Simulation summary

compound; space group; system; method; remark; result
SrRuTeO6; P312; neutral Te interstitial, 27-atom cell; PBEsol; -; "total spin magnetic moment of the cell 2 μ_B; largest local magnetic moment (spin contribution) 1.037 μ_B"
strontium molybdate(VI) (SrMoO4); No. 15; Zr substitutional on Mo, 1 of 4 replaced; PBEsol; doubtful: it relaxed to a cell whose proportions differ from the given one's by over 8%; "total spin magnetic moment of the cell 2 μ_B; largest local magnetic moment (spin contribution) 0.323 μ_B"
AgAlSnSe4; No. 82; Cl substitutional on Se, 1 of 20 replaced; r2SCAN; -; "total spin magnetic moment of the cell 1 μ_B; largest local magnetic moment (spin contribution) 0.210 μ_B"
GaAl5P4As2; No. 156; neutral Ga antisite on the P site (site 1 of 4), cell size N_atoms = 36; r²SCAN+D4; doubtful: the moment doesn't fit the electron count, so bands are partly filled on this k-mesh; "total spin magnetic moment of the cell 1.75 μ_B; largest local magnetic moment (spin contribution) 0.301 μ_B"
tetragonal strontium titanium oxide; -; H substitutional on O (6-fold site), 1 of 24 replaced; r²SCAN+D3(BJ); doubtful: the moment doesn't fit the electron count, so bands are partly filled on this k-mesh; "total spin magnetic moment of the cell 0.629 μ_B; largest local magnetic moment (spin contribution) 0.090 μ_B"
CsNbP2O8; C2/m; N substituting for O (site 1 of 3), 1 in 24; SOGGA; -; "total spin magnetic moment of the cell 1 μ_B; largest local magnetic moment (spin contribution) 0.431 μ_B"
Rb2LiLuCl6; No. 225; S substitutional on Cl, 1 of 24 replaced; r2SCAN; -; "total spin magnetic moment of the cell 1 μ_B; largest local magnetic moment (spin contribution) 0.646 μ_B"
Y3ScO6; No. 148; Ni substitutional on Sc (site 1 of 2), 1 of 4 replaced; r²SCAN+rVV10; -; "total spin magnetic moment of the cell 3 μ_B; largest local magnetic moment (spin contribution) 2.062 μ_B"
Ba3Mn3Zn3Se8S; No. 1; mid pair; PBEsol; not the ground state; "total spin magnetic moment of the cell 30 μ_B; largest local magnetic moment (spin contribution) 4.432 μ_B; E_int of the pair (< 0 for attraction) -0.002 eV"
alpha-Ga4GeO8; No. 12; Mo substitutional on Ga (4-fold site), with 8.33% molybdenum; r²SCAN+rVV10; -; "total spin magnetic moment of the cell 1.014 μ_B; largest local magnetic moment (spin contribution) 0.604 μ_B"
Ga4N3P; I-42m; C substituting for N (site 2 of 2), 8.33% C; TPSS; doubtful; "total spin magnetic moment of the cell 0.333 μ_B; largest local magnetic moment (spin contribution) 0.104 μ_B"
SrPbHf2O6; No. 38; Au substitutional on Pb, 1 of 4 replaced; r2SCAN; -; "total spin magnetic moment of the cell 1 μ_B; largest local magnetic moment (spin contribution) 0.513 μ_B"
Na2CdMnCl6; No. 146; neutral Na vacancy (site 1 of 2), cell size N_atoms = 30; PBEsol; -; "total spin magnetic moment of the cell 14 μ_B; largest local magnetic moment (spin contribution) 4.344 μ_B"
GeS2; P42/nmc; Ru substituting for Ge, 1 in 8; PBEsol+SOC; doubtful: the moment doesn't fit the electron count, so bands are partly filled on this k-mesh; "total spin magnetic moment of the cell 0.891 μ_B; largest local magnetic moment (spin contribution) 0.392 μ_B; maximum on-site orbital magnetic moment (absolute value) 0.003 μ_B"
ordered In0.25Al0.75N; No. 38; neutral N vacancy (next to 3 Al and 1 In), cell size N_atoms = 32; TM; -; "total spin magnetic moment of the cell 0.969 μ_B; largest local magnetic moment (spin contribution) 0.084 μ_B"
NdP; Fm-3m; Sc substituting for Nd, 1 in 16; r2SCAN; -; total spin magnetic moment of the cell 45.06 μ_B
Ga2Al5N7; Imm2; C substituting for N (site 2 of 4), 2.86% C; r2SCAN; -; "total spin magnetic moment of the cell 1 μ_B; largest local magnetic moment (spin contribution) 0.439 μ_B"
GaAl6N7; No. 44; Si substitutional on Al (site 3 of 3), with 8.33% silicon; PBEsol; doubtful; "total spin magnetic moment of the cell 0.156 μ_B; largest local magnetic moment (spin contribution) 0.004 μ_B"
iodine chloride (ICl); No. 8; neutral I vacancy (next to 1 Cl and 1 I), cell size N_atoms = 32; PBEsol+D3(BJ); -; "total spin magnetic moment of the cell 0.993 μ_B; largest local magnetic moment (spin contribution) 0.126 μ_B"
NiTa2O6; P42/mnm; Sn substituting for Ta, 1 in 8; AM05+U; -; "total spin magnetic moment of the cell 7.007 μ_B; largest local magnetic moment (spin contribution) 1.795 μ_B"
α-B; R-3m; Cr substituting for B (7-fold site), 1 in 48; TASK; -; "total spin magnetic moment of the cell 3 μ_B; largest local magnetic moment (spin contribution) 2.728 μ_B"
In6Te2Se3S; No. 156; Pb substitutional on In (site 6 of 6), 1 of 18 replaced; r²SCAN+D3(BJ); -; "total spin magnetic moment of the cell 0.989 μ_B; largest local magnetic moment (spin contribution) 0.173 μ_B"
HfTi3Cr3N7; R3m; Pb substituting for Ti (site 1 of 3), 11.1% Pb; r2SCAN; doubtful: a reported test of magnetic order or of stability may not show what is said of it; "total spin magnetic moment of the cell 20.64 μ_B; largest local magnetic moment (spin contribution) 2.723 μ_B"
ringwoodite (dimagnesium silicate); -; Mo substitutional on Mg, 1 of 16 replaced; PBEsol+U; -; "total spin magnetic moment of the cell 1.999 μ_B; largest local magnetic moment (spin contribution) 1.757 μ_B"
ordered SrS0.2Se0.8; No. 139; neutral Sr vacancy (next to 4 S and 2 Se), cell size N_atoms = 30; r2SCAN; doubtful: the moment doesn't fit the electron count, so bands are partly filled on this k-mesh; "total spin magnetic moment of the cell 1.539 μ_B; largest local magnetic moment (spin contribution) 0.720 μ_B"
ordered InAs0.75Sb0.25; No. 115; Sn substitutional on As (site 2 of 2), 1 of 12 replaced; BLYP; doubtful; "total spin magnetic moment of the cell 0.479 μ_B; largest local magnetic moment (spin contribution) 0.124 μ_B"
LaSeCl; Pnma; neutral La vacancy, 24-atom cell; rSCAN; -; "total spin magnetic moment of the cell 1 μ_B; largest local magnetic moment (spin contribution) 0.172 μ_B"
ZnN6; No. 5; neutral N vacancy (site 8 of 8), cell size N_atoms = 42; PBEsol; -; "total spin magnetic moment of the cell 1 μ_B; largest local magnetic moment (spin contribution) 0.169 μ_B"
Li2MnTeO6; No. 5; neutral Te antisite on the Li site (6-fold site), cell size N_atoms = 30; mBEEF; -; "total spin magnetic moment of the cell 10 μ_B; largest local magnetic moment (spin contribution) 3.639 μ_B"
Mg2YBiO6; R3; Sn substituting for Bi, 1 in 4; r²SCAN+rVV10; -; "total spin magnetic moment of the cell 1 μ_B; largest local magnetic moment (spin contribution) 0.175 μ_B"
beta-carborundum; -; Re substitutional on Si, 1 of 27 replaced; r2SCAN; doubtful: the moment doesn't fit the electron count, so bands are partly filled on this k-mesh; "total spin magnetic moment of the cell 2.333 μ_B; largest local magnetic moment (spin contribution) 1.003 μ_B"
zinc-blende ZnS; F-43m; Co substituting for Zn, 12.5% Co; r2SCAN; -; "total spin magnetic moment of the cell 3 μ_B; largest local magnetic moment (spin contribution) 2.434 μ_B"